1. amorphous Ta34Al30Mg19Si17 oxide: r2SCAN (remark: a learned potential made the glass) E_form -2.997 eV atom⁻¹
2. a-Nb17.9Zr12.4O69.7: r2SCAN+rVV10 (remark: a learned potential made the glass) gravimetric density 4.814 g/cc, Young's modulus 96.1 GPa, average cation coordination 6.01, average bond length d_avg 2.041 angstrom, E_form -3.15 eV atom⁻¹
3. amorphous Ti91Ta9 oxide: r2SCAN+rVV10 (remark: a learned potential made the glass) gravimetric density 4.426 g/cc, Young's modulus 113 GPa, average cation coordination 5.66, average bond length d_avg 1.945 angstrom, E_form -3.26 eV atom⁻¹
4. amorphous Sb21As19Se35Te25: r2SCAN with HSE06's shift (remark: a learned potential made the glass; this method failed a lab check: Tauc gap, between like materials) calculated optical band gap (Tauc) 1.03 eV
5. amorphous indium-germanium-tellurium (18 at.% In, 50 at.% Ge and 32 at.% Te): r2SCAN with HSE06's shift (remark: a learned potential made the glass) refractive index at a wavelength of 1550 nm 4.874
6. amorphous Hf71Nb29 oxide: r2SCAN with HSE06's shift (remark: a learned potential made the glass) calculated optical band gap (Tauc) 4.25 eV, refractive index at a wavelength of 633 nm 2.181
7. a-SiN0.075 (2.383 g/cc): r2SCAN with HSE06's shift (remark: a learned potential made the glass; this method failed a lab check: refractive index) refractive index at a wavelength of 633 nm 4.131
8. amorphous Al53Mg24Ca17B6 oxide: r2SCAN+rVV10 (remark: a learned potential made the glass) gravimetric density 2.938 g/cc, Young's modulus 116 GPa, average cation coordination 4.64, average bond length d_avg 1.964 angstrom, E_form -3.14 eV atom⁻¹
9. amorphous Si89Al11 oxynitride with 65% N: r2SCAN with HSE06's shift (remark: a learned potential made the glass) calculated optical band gap (Tauc) 5.14 eV, refractive index at a wavelength of 633 nm 1.884
10. a-Sn27Zr4.1In2.7O66.2: r2SCAN with HSE06's shift (remark: a learned potential made the glass) calculated optical band gap (Tauc) 2.65 eV, refractive index at a wavelength of 633 nm 2.073
11. a-IZO (In:Zn = 93:7): r2SCAN with HSE06's shift (remark: a learned potential made the glass) refractive index at a wavelength of 633 nm 2.160
12. a-ITZO (In:Zn:Sn = 40:39:21): r2SCAN with HSE06's shift (remark: a learned potential made the glass) refractive index at a wavelength of 633 nm 2.125
13. amorphous Si55P29Ti16 oxide: r2SCAN (remark: a learned potential made the glass) static dielectric constant 5.72
14. a-Ti17.8Si12.5Ta2.6O67.1: r2SCAN with HSE06's shift (remark: a learned potential made the glass) calculated optical band gap (Tauc) 4.35 eV, refractive index at a wavelength of 633 nm 1.979
15. amorphous Ta74Zr26 oxide: r2SCAN+rVV10 (remark: a learned potential made the glass) gravimetric density 7.274 g/cc, Young's modulus 105 GPa, average cation coordination 5.93, average bond length d_avg 2.015 angstrom, E_form -3.18 eV atom⁻¹
16. a-Sc20Y20O60: r2SCAN (remark: a learned potential made the glass) static dielectric constant 19.3
17. amorphous Sn79Zn11Al10 oxide: r2SCAN with HSE06's shift (remark: a learned potential made the glass) calculated optical band gap (Tauc) 2.28 eV, refractive index at a wavelength of 633 nm 2.045
18. amorphous gallium-arsenic-tellurium (6 at.% Ga, 24 at.% As and 70 at.% Te): a learned potential specific mass 5.487 g/cc, number density of atoms 29.64 atoms/nm³, MCN 2.571
19. amorphous As29Te44Se27: r2SCAN+rVV10 (remark: a learned potential made the glass) gravimetric density 5.102 g/cc, Young's modulus 17.1 GPa, average coordination number Z 2.33, average bond length d_avg 2.591 angstrom, E_form 0.0551 eV atom⁻¹
20. amorphous germanium-tellurium (17 at.% Ge and 83 at.% Te): r2SCAN+rVV10 (remark: a learned potential made the glass) gravimetric density 5.494 g/cc, Young's modulus 19.0 GPa, average coordination number Z 2.50, average bond length d_avg 2.744 angstrom, E_form 0.0920 eV atom⁻¹
21. a-Si36.1Sr6.9O12.5N44.4: r2SCAN+rVV10 (remark: a learned potential made the glass) gravimetric density 3.219 g/cc, Young's modulus 165 GPa, average cation coordination 4.48, average bond length d_avg 1.980 angstrom, E_form -1.53 eV atom⁻¹
22. amorphous germanium-antimony-selenium (27 at.% Ge, 41 at.% Sb and 32 at.% Se): r2SCAN+rVV10 (remark: a learned potential made the glass) gravimetric density 5.394 g/cc, Young's modulus 31.4 GPa, average coordination number Z 3.04, average bond length d_avg 2.649 angstrom, E_form -0.0182 eV atom⁻¹
23. a-Si21.9B13.8Al2.7O47.4N14.2: r2SCAN+rVV10 (remark: a learned potential made the glass) gravimetric density 2.359 g/cc, Young's modulus 89.1 GPa, average cation coordination 3.65, average bond length d_avg 1.589 angstrom, E_form -2.34 eV atom⁻¹
24. amorphous germanium-antimony-selenium (8 at.% Ge, 40 at.% Sb and 52 at.% Se): r2SCAN with HSE06's shift (remark: a learned potential made the glass; this method failed a lab check: Tauc gap, between like materials) calculated optical band gap (Tauc) 0.936 eV